CrAlO3 (space group No. 148), element: Cr by PBEsol+U+V (U and V by linear response) -> PBEsol+U+V max. site moment 2.47 μ_B
KLi2MnF6 (space group P-1), element: Mn by PBEsol+U+V (U and V by linear response) -> PBEsol+U+V max. site moment 4.18 μ_B
NiCaO2 (space group No. 227), element: Ni by PBEsol+U+V (U and V by linear response) -> PBEsol+U+V max. site moment 1.70 μ_B
VCuF8 (space group No. 2), element: Cu by PBEsol+U+V (U and V by linear response) -> PBEsol+U+V max. site moment 1.14 μ_B
FeCoF6 (space group No. 10), element: Co by PBEsol+U+V (U and V by linear response) -> PBEsol+U+V max. site moment 3.95 μ_B
MoCl3 (space group No. 193), element: Mo by PBEsol+U+V (U and V by linear response) -> PBEsol+U+V max. site moment 2.05 μ_B
CoK3F6 (space group No. 225), element: Co by PBEsol+U+V (U and V by linear response) -> PBEsol+U+V max. site moment 0.00 μ_B
zinc-blende CoO (space group No. 216), element: Co by PBEsol+U+V (U and V by linear response) -> PBEsol+U+V max. site moment 2.47 μ_B
AlCr2WO8 (space group Imm2), element: Cr by PBEsol+U+V (U and V by linear response) -> PBEsol+U+V max. site moment 2.41 μ_B
AlVMo2O6 (space group R32), element: Mo by PBEsol+U+V (U and V by linear response) -> PBEsol+U+V max. site moment 1.68 μ_B
CoSrO2 (space group No. 63), element: Co by PBEsol+U+V (U and V by linear response) -> PBEsol+U+V max. site moment 2.42 μ_B
FeNiRb2Cl6 (space group No. 123), element: Ni by PBEsol+U+V (U and V by linear response) -> PBEsol+U+V max. site moment 3.58 μ_B